Relaxed structures from a DFT study of Ga on As's site at the As core of the Lomer edge dislocation in GaAs (F-43m)

They can include metastable forms and reference structures, such as a clean host or a free molecule. Learned potentials proposed many of the starting structures, and made any amorphous part.

The defect in the dipole's cell (As279Ga281, charge -2), relaxed in r2SCAN:
560
Lattice="19.9079 -20.1493 -2.0116 19.9108 20.1493 1.9971 0 0 16.0337" pbc="T T T"
Ga 19.945 -18.002 -0.007
As 22.042 -16.566 -0.008
As 18.068 -16.512 -0.008
Ga 20.439 -12.25 -0.008
Ga 24.431 -12.285 -0.009
Ga 16.542 -12.143 -0.006
Ga 12.626 -11.981 -0.006
As 26.51 -10.888 -0.01
As 18.529 -10.757 -0.006
As 22.452 -10.815 -0.009
As 10.614 -10.67 -0.006
As 14.635 -10.679 -0.006
Ga 8.635 -6.674 -0.004
Ga 12.604 -6.67 -0.005
Ga 16.505 -6.561 -0.006
Ga 20.379 -6.477 -0.008
Ga 24.386 -6.464 -0.01
Ga 28.464 -6.374 -0.011
Ga 32.564 -6.372 -0.012
As 10.617 -5.36 -0.004
As 6.728 -5.222 -0.003
As 14.509 -5.221 -0.005
As 18.364 -5.038 -0.007
As 22.324 -5.032 -0.008
As 26.362 -4.975 -0.01
As 34.683 -4.971 -0.012
As 30.519 -4.855 -0.011
Ga 9.401 -1.238 -0.005
Ga 11.835 -1.236 -0.004
Ga 5.556 -0.821 -0.002
Ga 15.682 -0.816 -0.006
Ga 1.541 -0.741 -0.001
Ga 19.709 -0.721 -0.007
Ga 23.834 -0.67 -0.009
Ga 37.323 -0.695 -0.014
Ga 27.678 -0.635 -0.011
Ga 33.217 -0.598 -0.012
Ga 25.12 2.171 1.913
Ga 28.753 2.663 1.948
As 19.549 -19.404 1.996
Ga 18.286 -15.096 1.996
Ga 22.255 -15.142 1.996
As 20.325 -13.675 1.996
As 24.345 -13.74 1.995
As 16.473 -13.518 2
Ga 18.531 -9.362 1.998
Ga 22.457 -9.368 1.996
Ga 26.5 -9.395 1.995
Ga 30.521 -9.402 1.993
Ga 10.617 -9.329 1.998
Ga 14.628 -9.333 1.998
As 8.606 -8.014 2.001
As 12.626 -8.013 1.998
As 16.579 -7.933 1.998
As 20.471 -7.905 1.997
As 24.466 -7.933 1.994
As 28.511 -7.881 1.993
Ga 10.62 -4.027 1.999
Ga 6.847 -3.861 2.001
Ga 14.397 -3.857 1.999
Ga 18.179 -3.62 1.996
Ga 22.149 -3.611 2.012
Ga 26.233 -3.519 2.007
Ga 34.809 -3.509 1.99
Ga 30.481 -3.361 2.004
As 8.794 -2.51 2
As 12.444 -2.512 2
As 5.121 -2.213 2.002
As 16.122 -2.212 1.996
As 24.066 -2.153 1.994
As 20.067 -2.149 1.991
As 36.985 -2.116 1.989
As 28.243 -2.033 1.984
As 32.811 -2.02 1.986
Ga 8.186 1.912 2.002
Ga 13.056 1.912 1.999
Ga 4.053 2.099 2.004
Ga 17.188 2.105 1.995
Ga 21.213 2.157 1.977
Ga 35.913 2.208 1.988
Ga 32.252 2.686 1.982
As 10.615 3.106 2.001
As 6.24 3.466 2.002
As 14.993 3.471 2
As 19.101 3.591 1.998
As 23.076 3.661 2.011
As 26.742 3.942 2.018
As 34.276 3.938 1.995
As 30.5 4.263 1.986
Ga 8.599 7.718 2.001
Ga 12.631 7.719 2
Ga 16.707 7.868 1.999
Ga 20.697 7.904 1.997
Ga 24.595 8.001 1.992
Ga 28.509 8.168 1.989
As 10.615 9.241 2.001
As 14.627 9.267 2
As 18.683 9.344 1.999
As 22.609 9.398 1.996
As 26.501 9.471 1.995
Ga 24.644 13.586 1.994
Ga 16.752 13.687 1.999
Ga 20.769 13.676 1.997
As 18.818 15.124 1.998
As 22.785 15.113 1.996
Ga 19.942 -18.004 4
As 22.04 -16.568 3.999
As 18.066 -16.513 4
Ga 20.438 -12.252 4.001
Ga 24.431 -12.287 3.999
Ga 16.542 -12.143 4.003
Ga 12.626 -11.982 4.001
As 26.51 -10.89 3.998
As 18.529 -10.757 4.003
As 22.452 -10.817 3.999
As 10.62 -10.662 4.008
As 14.634 -10.68 4.002
Ga 8.635 -6.673 4.004
Ga 12.604 -6.668 4.001
Ga 16.504 -6.562 4.003
Ga 20.37 -6.489 4.009
Ga 24.384 -6.476 4.004
Ga 28.469 -6.386 4.003
Ga 32.573 -6.381 4
As 10.618 -5.359 4.004
As 6.728 -5.221 4.005
As 14.51 -5.22 4.003
As 22.317 -5.052 4.011
As 18.363 -5.04 4.001
As 26.363 -4.991 4.003
As 34.684 -4.971 3.994
As 30.527 -4.87 4
Ga 9.405 -1.235 4.004
Ga 11.841 -1.235 4.004
Ga 5.554 -0.821 4.006
Ga 15.697 -0.819 4
Ga 1.536 -0.741 4.007
Ga 19.724 -0.74 3.994
Ga 23.776 -0.706 3.979
Ga 37.312 -0.696 3.992
Ga 27.807 -0.629 3.987
Ga 33.21 -0.618 3.989
As 7.752 0.53 4.006
As 13.491 0.529 4.002
As 3.676 0.694 4.008
As 17.571 0.697 3.998
As 21.614 0.747 3.987
As 25.643 0.838 3.998
As 35.42 0.818 3.992
As 29.266 1.346 3.982
As 31.754 1.35 3.988
Ga 10.617 4.633 4.005
Ga 6.402 4.909 4.006
Ga 14.833 4.912 4.003
Ga 18.888 5.012 3.999
Ga 22.839 5.062 3.995
Ga 26.689 5.32 3.993
Ga 34.368 5.308 3.997
Ga 30.514 5.568 3.985
As 8.581 6.211 4.005
As 12.651 6.213 4.005
As 16.794 6.416 4.004
As 20.806 6.494 4.009
As 24.662 6.637 4.004
As 32.526 6.833 3.994
As 28.521 6.856 4.006
Ga 14.635 10.758 4.004
Ga 18.681 10.787 4.003
Ga 22.61 10.79 3.999
Ga 26.515 10.815 3.998
As 16.671 12.225 4.003
As 24.563 12.219 3.999
As 12.626 12.273 4.004
As 20.668 12.253 4.001
Ga 22.98 16.526 4
Ga 19.004 16.557 4.002
As 21.091 18.002 4
As 19.548 -19.405 6.005
Ga 18.284 -15.098 6.005
Ga 22.254 -15.144 6.004
As 20.324 -13.677 6.004
As 24.344 -13.743 6.002
As 16.468 -13.523 6.005
Ga 18.528 -9.366 6.009
Ga 22.456 -9.374 6.005
Ga 26.501 -9.402 6.004
Ga 10.623 -9.319 6.008
Ga 14.627 -9.334 6.007
As 8.608 -8.011 6.009
As 12.631 -8.006 6.008
As 16.579 -7.934 6.007
As 20.468 -7.913 6.011
As 24.465 -7.941 6.005
As 28.512 -7.888 6.004
Ga 10.62 -4.027 6.008
Ga 6.848 -3.86 6.009
Ga 14.397 -3.858 6.008
Ga 18.177 -3.624 6.004
Ga 22.149 -3.602 6.003
Ga 26.228 -3.527 6.002
Ga 34.813 -3.515 5.999
Ga 30.503 -3.369 6
As 8.795 -2.51 6.008
As 12.445 -2.512 6.009
As 5.121 -2.213 6.011
As 16.123 -2.213 6.005
As 20.065 -2.149 6.002
As 24.072 -2.122 5.999
As 36.983 -2.116 5.998
As 28.227 -2.027 6
As 32.813 -2.022 5.998
Ga 8.187 1.911 6.01
Ga 13.063 1.909 6.007
Ga 4.051 2.098 6.012
Ga 17.198 2.098 6.003
Ga 21.216 2.139 5.994
Ga 25.142 2.183 5.999
Ga 35.912 2.204 5.996
Ga 28.781 2.678 5.99
Ga 32.246 2.679 5.994
As 10.619 3.104 6.008
As 6.24 3.465 6.01
As 15.002 3.467 6.007
As 19.112 3.585 6.003
As 23.081 3.641 6
As 26.763 3.939 5.998
As 34.272 3.931 5.999
As 30.516 4.278 5.998
Ga 8.6 7.716 6.01
Ga 12.633 7.717 6.009
Ga 16.709 7.867 6.008
Ga 20.697 7.908 6.01
Ga 24.595 8.009 6.003
Ga 28.516 8.182 6.008
As 10.616 9.239 6.009
As 14.628 9.266 6.008
As 18.683 9.346 6.01
As 22.608 9.402 6.006
As 26.502 9.476 6.005
Ga 24.644 13.588 6.002
Ga 16.754 13.687 6.007
Ga 20.77 13.677 6.005
As 18.819 15.125 6.006
As 22.785 15.115 6.004
Ga 19.942 -18.004 8.01
As 22.04 -16.568 8.008
As 18.066 -16.513 8.01
Ga 20.437 -12.255 8.009
Ga 24.431 -12.29 8.007
Ga 16.539 -12.147 8.009
Ga 12.625 -11.982 8.014
As 26.511 -10.895 8.007
As 18.526 -10.764 8.009
As 22.451 -10.822 8.008
As 10.62 -10.662 8.008
As 14.634 -10.681 8.011
Ga 8.635 -6.672 8.014
Ga 12.605 -6.668 8.014
Ga 16.504 -6.562 8.011
Ga 20.375 -6.48 8.009
Ga 24.383 -6.475 8.007
Ga 28.467 -6.387 8.006
Ga 32.573 -6.381 8.005
As 10.618 -5.359 8.013
As 6.729 -5.221 8.014
As 14.511 -5.219 8.013
As 18.363 -5.039 8.01
As 22.325 -5.034 8.009
As 26.361 -4.985 8.006
As 34.684 -4.972 8.005
As 30.522 -4.863 8.006
Ga 9.405 -1.235 8.012
Ga 11.841 -1.235 8.013
Ga 5.554 -0.821 8.015
Ga 15.697 -0.82 8.011
Ga 1.535 -0.741 8.016
Ga 19.718 -0.744 8.01
Ga 23.753 -0.708 8.008
Ga 37.311 -0.697 8.003
Ga 27.822 -0.629 8.007
Ga 33.212 -0.621 8.004
As 7.752 0.53 8.014
As 13.493 0.529 8.011
As 3.675 0.694 8.016
As 17.572 0.696 8.01
As 21.607 0.745 8.009
As 25.639 0.817 8.009
As 35.419 0.818 8.003
As 29.272 1.348 8.006
As 31.758 1.349 8.005
Ga 10.619 4.63 8.013
Ga 6.402 4.907 8.014
Ga 14.838 4.909 8.011
Ga 18.895 5.005 8.01
Ga 22.857 5.044 8.009
Ga 26.679 5.299 8.006
Ga 34.362 5.301 8.003
Ga 30.517 5.573 8.005
As 8.582 6.208 8.013
As 12.654 6.21 8.012
As 16.801 6.411 8.011
As 20.818 6.481 8.01
As 24.665 6.633 8.007
As 28.513 6.841 8.006
As 32.528 6.836 8.004
Ga 10.616 10.742 8.015
Ga 14.637 10.755 8.013
Ga 18.679 10.791 8.011
Ga 22.609 10.795 8.008
Ga 26.515 10.821 8.007
As 16.67 12.227 8.011
As 24.563 12.223 8.008
As 12.629 12.268 8.014
As 20.667 12.256 8.01
Ga 22.98 16.527 8.009
Ga 19.004 16.557 8.01
As 21.09 18.002 8.009
As 19.549 -19.404 10.014
Ga 18.286 -15.097 10.014
Ga 22.255 -15.144 10.013
As 20.325 -13.677 10.014
As 24.345 -13.742 10.012
As 16.472 -13.52 10.014
Ga 18.527 -9.368 10.011
Ga 22.456 -9.374 10.01
Ga 26.501 -9.402 10.009
Ga 10.617 -9.329 10.018
Ga 14.627 -9.333 10.015
As 8.606 -8.015 10.018
As 12.626 -8.013 10.016
As 16.579 -7.934 10.015
As 20.468 -7.914 10.007
As 24.465 -7.941 10.009
As 28.512 -7.889 10.008
Ga 10.62 -4.027 10.017
Ga 6.848 -3.86 10.018
Ga 14.398 -3.857 10.017
Ga 18.177 -3.624 10.015
Ga 22.149 -3.602 10.014
Ga 26.228 -3.527 10.011
Ga 34.813 -3.515 10.01
Ga 30.503 -3.369 10.011
As 8.795 -2.509 10.017
As 12.445 -2.511 10.018
As 5.121 -2.213 10.02
As 16.124 -2.212 10.016
As 20.065 -2.149 10.017
As 24.072 -2.122 10.017
As 36.983 -2.116 10.008
As 28.228 -2.028 10.013
As 32.813 -2.022 10.011
Ga 8.187 1.911 10.019
Ga 13.064 1.909 10.016
Ga 4.051 2.098 10.02
Ga 17.198 2.098 10.017
Ga 21.216 2.139 10.024
Ga 25.143 2.183 10.019
Ga 35.912 2.204 10.009
Ga 28.781 2.678 10.022
Ga 32.246 2.679 10.015
As 10.619 3.104 10.017
As 6.239 3.465 10.019
As 15.002 3.468 10.016
As 19.112 3.585 10.017
As 23.082 3.641 10.019
As 26.763 3.939 10.015
As 34.272 3.931 10.009
As 30.516 4.278 10.013
Ga 8.6 7.713 10.017
Ga 12.634 7.715 10.016
Ga 16.71 7.866 10.014
Ga 20.697 7.907 10.01
Ga 24.595 8.008 10.012
Ga 28.516 8.182 10.004
As 10.617 9.235 10.017
As 14.63 9.263 10.015
As 18.683 9.345 10.012
As 22.608 9.402 10.01
As 26.502 9.476 10.009
Ga 24.644 13.589 10.013
Ga 16.754 13.686 10.016
Ga 20.769 13.677 10.015
As 18.818 15.125 10.015
As 22.785 15.115 10.014
Ga 19.945 -18.002 12.018
As 22.042 -16.567 12.017
As 18.068 -16.512 12.018
Ga 20.438 -12.251 12.017
Ga 24.431 -12.286 12.016
Ga 16.541 -12.143 12.019
Ga 12.626 -11.981 12.021
As 26.51 -10.89 12.016
As 18.529 -10.757 12.019
As 22.452 -10.817 12.016
As 10.614 -10.67 12.022
As 14.635 -10.679 12.019
Ga 8.634 -6.674 12.022
Ga 12.603 -6.671 12.02
Ga 16.504 -6.562 12.019
Ga 20.369 -6.489 12.009
Ga 24.384 -6.476 12.01
Ga 28.469 -6.387 12.009
Ga 32.573 -6.382 12.01
As 10.617 -5.361 12.021
As 6.728 -5.222 12.021
As 14.509 -5.221 12.02
As 22.317 -5.052 12.006
As 18.363 -5.04 12.019
As 26.363 -4.991 12.01
As 34.685 -4.972 12.014
As 30.527 -4.87 12.011
Ga 9.405 -1.235 12.021
Ga 11.841 -1.235 12.022
Ga 5.554 -0.821 12.024
Ga 15.697 -0.818 12.021
Ga 1.536 -0.741 12.025
Ga 19.724 -0.739 12.026
Ga 23.777 -0.706 12.037
Ga 37.312 -0.696 12.014
Ga 27.808 -0.629 12.025
Ga 33.21 -0.617 12.02
As 7.752 0.53 12.023
As 13.491 0.53 12.021
As 3.676 0.694 12.025
As 17.571 0.697 12.022
As 21.614 0.747 12.031
As 25.644 0.838 12.02
As 35.42 0.819 12.013
As 29.266 1.346 12.03
As 31.754 1.35 12.02
Ga 10.617 4.632 12.021
Ga 6.402 4.908 12.023
Ga 14.833 4.912 12.02
Ga 18.888 5.011 12.021
Ga 22.84 5.061 12.024
Ga 26.689 5.321 12.019
Ga 34.367 5.306 12.012
Ga 30.513 5.569 12.026
As 8.581 6.209 12.022
As 12.651 6.211 12.021
As 16.794 6.415 12.019
As 20.806 6.493 12.011
As 24.662 6.637 12.011
As 32.526 6.832 12.015
As 28.522 6.857 12.006
Ga 10.616 10.741 12.02
Ga 14.638 10.754 12.019
Ga 18.682 10.787 12.019
Ga 22.61 10.789 12.017
Ga 26.515 10.815 12.016
As 16.672 12.224 12.02
As 24.563 12.219 12.016
As 12.629 12.267 12.019
As 20.669 12.253 12.018
Ga 22.98 16.527 12.018
Ga 19.003 16.557 12.02
As 21.09 18.003 12.018
As 19.557 -19.403 14.022
Ga 18.286 -15.096 14.022
Ga 22.255 -15.142 14.021
As 20.325 -13.675 14.022
As 24.345 -13.74 14.021
As 16.471 -13.52 14.024
Ga 18.532 -9.362 14.023
Ga 22.457 -9.368 14.02
Ga 26.5 -9.395 14.019
Ga 30.521 -9.402 14.018
Ga 10.618 -9.329 14.025
Ga 14.628 -9.333 14.023
As 8.606 -8.015 14.026
As 12.627 -8.012 14.024
As 16.579 -7.933 14.024
As 20.471 -7.905 14.021
As 24.466 -7.933 14.02
As 28.511 -7.881 14.02
Ga 10.62 -4.028 14.025
Ga 6.847 -3.862 14.025
Ga 14.396 -3.858 14.024
Ga 18.179 -3.62 14.023
Ga 22.15 -3.611 14.004
Ga 26.233 -3.519 14.006
Ga 34.81 -3.51 14.019
Ga 30.482 -3.362 14.007
As 8.794 -2.511 14.024
As 12.444 -2.512 14.026
As 5.121 -2.213 14.028
As 16.121 -2.212 14.025
As 24.067 -2.153 14.021
As 20.067 -2.149 14.028
As 36.986 -2.117 14.017
As 28.244 -2.035 14.029
As 32.812 -2.02 14.023
Ga 8.186 1.912 14.027
Ga 13.056 1.912 14.024
Ga 4.052 2.098 14.029
Ga 17.188 2.105 14.025
Ga 21.213 2.157 14.041
Ga 35.913 2.208 14.018
Ga 32.252 2.686 14.027
As 10.615 3.106 14.025
As 6.24 3.465 14.028
As 14.993 3.471 14.024
As 19.101 3.592 14.023
As 23.075 3.661 14.008
As 26.742 3.943 13.993
As 34.276 3.937 14.014
As 30.5 4.262 14.024
Ga 8.599 7.716 14.026
Ga 12.631 7.717 14.025
Ga 16.708 7.868 14.024
Ga 20.697 7.904 14.023
Ga 24.595 8.001 14.023
Ga 28.509 8.169 14.023
As 10.615 9.239 14.026
As 14.627 9.266 14.025
As 18.683 9.344 14.023
As 22.609 9.398 14.021
As 26.501 9.471 14.019
Ga 24.644 13.586 14.02
Ga 16.755 13.686 14.024
Ga 20.77 13.675 14.022
As 18.819 15.124 14.023
As 22.785 15.113 14.021
Ga 25.12 2.171 14.105
Ga 28.752 2.663 14.063
As 7.752 0.53 16.031
As 13.48 0.531 16.028
As 3.679 0.694 16.033
As 17.549 0.7 16.027
As 21.599 0.744 16.026
Ga 25.665 0.828 16.026
As 35.435 0.816 16.02
As 29.254 1.266 16.022
As 31.769 1.359 16.021
Ga 10.616 4.633 16.03
Ga 6.402 4.909 16.032
Ga 14.831 4.913 16.029
Ga 18.885 5.013 16.027
Ga 22.843 5.048 16.026
Ga 26.675 5.278 16.023
Ga 34.365 5.305 16.021
Ga 30.515 5.57 16.022
As 8.58 6.211 16.031
As 12.649 6.213 16.03
As 16.792 6.417 16.028
As 20.809 6.487 16.027
As 24.664 6.627 16.024
As 28.505 6.833 16.023
As 32.526 6.834 16.021
Ga 14.635 10.758 16.029
Ga 18.681 10.787 16.028
Ga 22.609 10.789 16.025
Ga 26.514 10.814 16.024
As 16.671 12.225 16.028
As 24.563 12.218 16.024
As 12.626 12.273 16.03
As 20.668 12.252 16.026
Ga 22.98 16.526 16.026
Ga 19.004 16.556 16.027
As 21.091 18.002 16.026
